DFT results

| crystal | space group | theory | p-type Fermi surface complexity factor N<sub>v</sub>*K* at 10²⁰ cm⁻³ and 300 K |
|---|---|---|---|
| CdPo | F-43m | Boltzmann transport at a constant relaxation time (r2SCAN's bands fitted to HSE06's, with spin-orbit coupling) | 1.3 |